First-principles data

PBEsol on r2SCAN+rVV10 geometries gives perovskite-phase KTaO3 with Nb occupying 2 of the Ta sites in 8 formula units (one quasi-random cell, stress-free, space group Cm, pseudocubic axes a ≤ b ≤ c) (remark: not checked against measurements) an average Born effective charge of K along the a axis of 1.15 e, an average Born effective charge of K along the b axis of 1.15 e, an average Born effective charge of K along the c axis of 1.15 e, an average Born effective charge of Nb along the a axis of 8.62 e, an average Born effective charge of Nb along the b axis of 8.62 e and an average Born effective charge of Nb along the c axis of 8.32 e.